r²SCAN ΔSCF on r²SCAN+rVV10 geometries predicts that a C atom (in C6H16HfN2; bonded to 3 H and N; C-N 1.47 Å) of the adsorbed product of the step O-H* + O-Hf(NEtMe)3* → (O)2Hf(NEtMe)2* + HNEtMe (earlier: Hf(NEtMe)4 binds at O-H and loses NEtMe as HNEtMe) on hydroxylated monoclinic HfO2(-111), with 2.3 terminal OH and 2.3 bridging OH per nm² (coverage 0.76 per nm²) (remark: not checked against measurements; the product may have lower forms) has a core-level C 1s binding-energy shift (relative to C bonded to 3 H and N in gaseous Hf(NEtMe)4, a mean over 4 such atoms) of -1.01 eV, an initial-state part of the C 1s shift (relative to C bonded to 3 H and N in gaseous Hf(NEtMe)4, a mean over 4 such atoms) of -0.05 eV and a final-state (screening) part of the C 1s shift (relative to C bonded to 3 H and N in gaseous Hf(NEtMe)4, a mean over 4 such atoms) of -0.96 eV.
HISS predicts that a germanium–silicon defect pair (Ge_Si–Si_i) in diamond cubic Si (space group Fd-3m, no. 227) (net spin 1 μB at charge +1 and 0 μB at charge 0, in a metastable form at charge 0) (remark: one charge is never the lowest (negative U); it has rearranged away from the named sites; this method missed its lab check) has a transition level above valence band (+1/0) of 0.94 eV and a transition level below conduction band (+1/0) of 0.48 eV.
PBEsol ΔSCF on r²SCAN geometries gives a hafnium–vacancy defect pair (HfLa–VLa) in hexagonal La2O3 (space group P-3m1, no. 164) (charge -2, on the O site with 4 La at 2.37 to 2.45 Å, atom: Hf with 6 O at 2.05 to 2.26 Å, part of the defect) (remark: such values missed their lab check, which had only other elements; the frozen core may make Hf's shifts 10 to 20% too large) a core-level Hf 4f binding-energy shift (relative to Hf on La's site at charge +1) of -0.44 eV.
TASK on r²SCAN geometries predicts that Ge (Fd-3m) with V on 0.781% of the Ge sites (3.4×10²⁰ cm⁻³) (periodic array of neutral dopants, at the undoped r2SCAN lattice, no spin-orbit coupling, conduction band edge taken at L) (remark: not checked against measurements) has a Fermi level below the valence band edge (undoped host with as many holes in rigid bands) of 0.235 eV and a density of states at the Fermi level (undoped host with as many holes in rigid bands) of 2.3e+21 per eV per cm³.
TASK on r²SCAN geometries gives the F-43m phase of GaSb with Se-for-Sb substitution at 6.25% of the Sb positions (doping level 1.1×10²¹ cm⁻³) (periodic array of neutral dopants, at the undoped r2SCAN+rVV10 lattice, no spin-orbit coupling) (remark: not checked against measurements) an energy of the conduction valley at L relative to the band edge (undoped host) of 0.225 eV, a change on doping in the energy of the conduction valley at L relative to the band edge of 0.230 eV, an energy of the conduction valley at 0.81 of the way from Γ to X relative to the band edge (undoped host) of 0.683 eV and a change on doping in the energy of the conduction valley at 0.81 of the way from Γ to X relative to the band edge of 0.214 eV.
DFT (r2SCAN) predicts that a zinc–zinc defect pair (ZnAl–ZnAl) in alpha-Al2O3 (in its lowest form at each charge) (remark: the spin is unsure; not checked against measurements) has a relaxation volume (charge +1, Fermi level at the valence band top) of 8.2 Å³ and a relaxation volume (charge +1, Fermi level at the conduction band bottom) of 16.1 Å³.
r²SCAN+rVV10 gives a freestanding Hf0.5Zr0.5O2 membrane with (001) faces and 6 cation layers, derived from the antipolar orthorhombic Pbca polymorph (indexed on a 10.0 × 5.2 × 5.1 Å cell, Hf and Zr in alternate planes, bare, doped with 2 N for O and 1 O vacancy per 53 Å² cell, dopants in the middle layers) (remark: not checked against measurements; the doped film is only metastable; includes a lasting rearrangement of the host; the k-mesh can miss a band edge) an ionisation energy (face with the higher vacuum level) of 7.09 eV, an ionisation energy (face with the lower vacuum level) of 6.61 eV, an electron affinity (face with the higher vacuum level) of 3.51 eV, an electron affinity (face with the lower vacuum level) of 3.03 eV and a calculated band gap (counting any surface states) of 3.57 eV.
r²SCAN+rVV10 predicts that polar orthorhombic (Pca21) HfO2 with La on 6.25% of the cation sites and V on 6.25% of the cation sites (stress-free, one quasi-random Hf28La2V2O64 cell, uniform polarization reversal with the polar and spacer layers swapping roles) (remark: not checked against measurements) has an energy of the reversed state relative to the start, with the dopants left in place of 5.1 meV per formula unit and a spontaneous polarization (half the charge switched along c) of 43.6 μC/cm².
TASK on r²SCAN geometries gives I-doped In2O3 (Ia-3, 4.8×10²⁰ cm⁻³, 1.04% of O sites substituted) (periodic array of neutral dopants, at the undoped r2SCAN lattice, no spin-orbit coupling) (remark: not checked against measurements) a shift of the valence band edge on doping (aligned at the host's cores) of -0.018 eV, a spectral weight kept by the valence band edge of 94 %, a share of the valence band edge on I of 1.9 %, a shift of the conduction band edge on doping (aligned at the host's cores) of -0.023 eV, a spectral weight kept by the conduction band edge of 98 % and a share of the conduction band edge on I of 0.7 %.
RPBE//r²SCAN+rVV10 gives the reaction CH3* + H* → CH4(g) (recombinative desorption) at two bonded surface atoms (Ga-CH3 and P-H) on GaAs (110) surface, otherwise clean (1.35 nm² cell) (remark: r2SCAN+rVV10 missed its lab check on barriers; a higher saddle may lie on the way) an activation barrier of 1.81 eV and a reverse barrier (from the adsorbed products) of 2.00 eV.
r²SCAN ΔSCF on r²SCAN+rVV10 geometries predicts that a Mo atom (in C4MoO4; bonded to 4 C, and to 2 Ti of the surface) of reacted Mo(CO)6 (split into C4MoO4 (on Ti), C (on Ti), O (on Ti) and CO (on Ti)) on bare Ti(0001) slab (coverage 0.84 per nm²) (remark: its lab check passed, but had no case like this; its calibration, in a metal, may not carry over; other products may be lower; less sure for a transition metal in a compound) has a core-level Mo 3d5/2 binding energy (from the Fermi level, calibrated to one measured line) of 227.83 eV.
RPBE ΔSCF on r²SCAN+rVV10 geometries gives a surface Si atom (bonded to 3 Co and 2 Si, and to N of the adsorbate; 0.1 Å above the adsorbate-free surface's top heavy atom; one of 3 alike) beside intact adsorbed ZrCp(NMe2)3 on bare CoSi2(111), ending in a Si-Co-Si trilayer (coverage 0.91 per nm²) (remark: its lab check passed, but had no case like this; partly dissociated, with a bond stretched by over 18%) a core-level Si 2p3/2 binding energy (from the Fermi level, calibrated to one measured line) of 99.48 eV and a core-level Si 2p3/2 binding-energy shift (relative to the substrate's own line) of -0.02 eV.
LAK with a full core hole on r²SCAN geometries predicts that an O atom (neighbours Ga at 1.81 Å (which has 4 O), Zn at 2.05 Å (4 O), In at 2.16 Å (6 O)) in a-In–Ga–Zn–O with cation ratio In:Ga:Zn = 2:1:3 (defect-free, quenched sample 5, 1 eV broadening, energy scale calibrated to ZnO's measured peak) (remark: not checked against measurements; a learned potential made the glass) has a peak cross-section of the O K-edge absorption (1st of 2 peaks) of 0.94 Mb and a peak cross-section of the O K-edge absorption (2nd of 2 peaks) of 0.99 Mb.
LAK on r²SCAN geometries gives a Ga atom (bonded to 4 O; 3.66 Å from the defect) (the lower in coupling of 2 such) at interstitial H (charge -1; as H on metal; nearest metals Ga at 1.6 Å, Ga at 2.4 Å, Zn at 3.0 Å, Zn at 3.2 Å and Zn at 3.3 Å) in amorphous GaZnO_x (Ga/Zn = 1/2) (remark: such values missed their lab check; a learned potential made the glass; usually not the lowest form at this charge; includes a lasting rearrangement of the glass) a quadrupole coupling C_Q of ⁷¹Ga of -7.0 MHz.
r²SCAN on HSE06 geometries gives a boron–nitrogen defect pair (B_Al–N_i) in wurtzite AlN (space group P63mc, no. 186) (charge +2, spin 1/2, about Cs symmetry, nucleus: Al with 4 N at 1.85 to 2.09 Å, 2.98 Å from the atom with the most spin, mean of 2 alike) a quadrupole coupling eQVzz/h of ²⁷Al of 12.6 MHz and a net spin on the atom (in its Voronoi cell) of 0.021 electrons.
PBEsol ΔSCF on r²SCAN+rVV10 geometries gives a surface O atom (bonded to H and 2 Zn; accepting an H bond from O; 0.2 Å above the adsorbate-free surface's top heavy atom) beside the adsorbed product of the step O-ZnEt* + H2O2 → O-Zn(OEt)* + H2O (earlier: ZnEt2 binds at O-H and loses Et as C2H6) on hydroxylated wz-ZnO(0001) (5.6 μ-OH nm⁻²) (coverage 0.92 per nm²) (remark: its lab check passed, but had no case like this; the slab has an unscreened polarization field; the slab's own field lowers the top's lines by roughly 0.2 eV against the substrate's; the product may have lower forms) a core-level O 1s binding energy (from the vacuum level of the adsorbate-free surface, calibrated to one measured line) of 534.61 eV and a core-level O 1s binding-energy shift (relative to the substrate's own line) of 1.09 eV.
HSE06 ΔSCF predicts that a Ga atom (bonded to 3 N at 1.85 to 1.88 Å; 2.4 Å from the defect's centre; 4.1 Å into the Al0.25Ga0.75N from the interface at the N face (000-1) of Al0.25Ga0.75N) at an N vacancy (charge +3; 3.3 Å into the Al0.25Ga0.75N from the interface at the N face (000-1) of Al0.25Ga0.75N) in a stack of Si3N4 on the polar planes of Al0.25Ga0.75N (remark: atoms' shifts narrowly missed their lab check; one small model of the interface; not converged with the cell's size) has a core-level Ga 2p binding-energy shift (relative to the mean line inside the Al0.25Ga0.75N without the defect) of 1.88 eV.
harmonic transition-state theory on rev-vdW-DF2 predicts that the surface reaction CH3NC(CH3)O_ads → CH3C(O)NCH2_ads + H_ads on single-crystal Cu(111) (remark: this method missed its lab check on barriers) has a log10 of the forward rate constant in s⁻¹ (200 °C) of -0.7, a log10 of the forward rate constant in s⁻¹ (300 °C) of 1.6, a log10 of the forward rate constant in s⁻¹ (400 °C) of 3.2 and a log10 of the backward rate constant in s⁻¹ (300 °C, per site at unit coverages) of 7.8.
PBEsol on r²SCAN geometries gives vacancy-assisted palladium migration in Ni3Si (space group Pm-3m, no. 221) (on Ni's site, paired with a vacancy of Ni, rich limits set by the pure elements or spontaneous vacancies, ignoring other compounds) (remark: the same calculation in r2SCAN missed its lab check; an upper bound; diffusion in real samples may be far faster) an activation energy of diffusion with equilibrium vacancies (Ni-rich) of 2.75 eV and an activation energy of diffusion with equilibrium vacancies (Si-rich) of 2.04 eV.
HSE06 on r²SCAN geometries predicts that an O atom (bonded to 2 In and 2 Ga at 1.91 to 2.33 Å) in amorphous InGaO_x (In/Ga = 2/1) (defect-free, quenched sample 8) (remark: such values missed their lab check; a learned potential made the glass) has a quadrupole coupling C_Q of ¹⁷O of 1.60 MHz.
DFT (r2SCAN) gives the recoil ejection of P from the surface of clean InP(110) (kick 25° from the outward normal at a random open azimuth to the P atom, which has 3 P-In bonds to the surface and lies 0.01 Å below the highest atom, 1.47 nm² cell at 0 K) (remark: not checked against measurements) a frozen-atom removal energy (to take neutral P far away with every atom frozen) of 5.42 eV.
HISS gives a lanthanum vacancy (VLa) in rhombohedral AlLaO3 (net spin 3 μB at charge 0 and 2 μB at charge -1) (remark: the spin is unsure; from an extrapolated curve; such values missed their lab check) a relaxation energy (charge 0, from the geometry of charge -1) of 1.34 eV and a Huang Rhys factor (charge 0, from the geometry of charge -1) of 39.
PBEsol on r²SCAN geometries gives dissolved Pt in Pd2Si (space group P-62m) (rich limits set by the pure elements or spontaneous vacancies, ignoring other compounds) (remark: not checked against measurements; this route is in doubt) an equilibrium activation energy of diffusion as an interstitial, from its most stable site (Pd-rich) of 2.27 eV and an equilibrium activation energy of diffusion as an interstitial, from its most stable site (Si-rich) of 3.42 eV.
ωB97M-V/SMD//B3LYP-D4 predicts that HF2⁻-induced splitting of VO(OH)2-OVO(OH)2 (V2O5 model cluster) at its V–O bond under aqueous conditions (3 further explicit waters, etchant at 1 mol/L, a path on which the metal first binds the new group) (remark: this method missed its lab check; includes the metal's uptake of water; the metal may hold too few waters; forms with a further bridge, which can be much lower, were left out) has a Gibbs energy of the first transition state relative to the separated reactants (V-F forms and H transfer, 25 °C) of 28.6 kJ/mol, a Gibbs energy of the first intermediate relative to the separated reactants (with the bond whole and a new group other than water on the metal, 25 °C) of -10.4 kJ/mol, a Gibbs energy of the second intermediate relative to the separated reactants (with the bond whole and a new group other than water on the metal, 25 °C) of -8.4 kJ/mol and a Gibbs energy of the third intermediate relative to the separated reactants (with the bond whole and a new group other than water on the metal, 25 °C) of 7.4 kJ/mol.
rev-vdW-DF2 predicts that CH3OH adsorbed on Mo(321) precovered with 7.2 Cl per nm² (1.11 nm² cell) (remark: this method missed its lab check on clean surfaces) has an adsorption energy (negative if bound) of -0.97 eV and a change in adsorption energy from the clean surface (positive if weaker) of 0.07 eV.
hybrid DFT (HSE06) predicts that W_Zn near the a-Al2O3/a-InGaZn4O7 interface (2.7 Å into the amorphous InGaZn4O7 from interface 1) (remark: one site in one model; shallow levels aren't counted) has a stable charge across the gap of amorphous InGaZn4O7 of 4 e.
HSE06 on r²SCAN geometries predicts that the F-43m phase of GaP with Si-for-Ga substitution at 6.25% of the Ga positions (doping level 1.5×10²¹ cm⁻³) (periodic array of neutral dopants, at the undoped r2SCAN lattice, no spin-orbit coupling) (remark: not checked against measurements; the sampled k-points may miss some valleys) has a Fermi level above the conduction band edge (undoped host with as many electrons in jellium) of 0.354 eV.
HISS gives a single O2 molecule in an interstitial position in amorphous 5:1 Ga-Zn oxide (at a site beside a void where it rests at charge 0 as a triplet O2 molecule, with O bonded to no metal, and O bonded to no metal) (remark: a learned potential made the glass; not checked against measurements, and a related check on crystals missed; one site in one model) a transition level below conduction band (0/-2) of 1.35 eV, a transition level below conduction band (0/-1) of 1.39 eV and a transition level below conduction band (-1/-2) of 1.31 eV.
HISS gives La on Si's site near the interface of amorphous La2O3 on amorphous SiO2 (6.1 Å into the amorphous SiO2 from interface 1, at a site bonded to 4 O, Fermi level at the VBM of amorphous La2O3, against double hcp La and Si) (remark: one site in one model; a hybrid's energy for a metal is a doubtful reference; not checked against measurements) a formation energy (charge -1) of 3.10 eV.
rev-vdW-DF2//r²SCAN+rVV10 predicts that the reaction Y* + pyridine(g) → Y(py)* (py = pyridine) at a top Y atom (originally bonded to 3 O and 3 F) on fluorinated bixbyite Y2O3(111), F areal density 3.1 × 10¹⁴ cm⁻² (1.94 nm² cell) (remark: not checked against measurements; a state may be metastable) has a reaction energy of the ligand's uptake of -0.60 eV.
r²SCAN+rVV10 predicts that the reaction B(C2H5)2* → BH(C2H5)* + C2H4(g) (β-hydride elimination; the group's β H atom goes to the B atom that bore the alkyl) at the two atoms of one dimer (Ge-B(C2H5)2 and Ge-H) on otherwise H-passivated Ge(001)-2×1 surface (2.56 nm² cell) has a zero-point correction to the reaction energy (to the separated products) of -0.20 eV.
ωB97X-D3(BJ) predicts that the reactant-side complex (gas-phase ligand exchange, RuCl4 + SiH(CH3)3 → RuHCl3 + SiCl(CH3)3) (singlet) has a Ru-Si distance (additional bond between the two reactants) of 3.09 Å, a Ru-Si Mayer bond order (additional bond between the two reactants) of 0.18 and a total Hirshfeld charge on the first reactant's atoms of -0.14 e.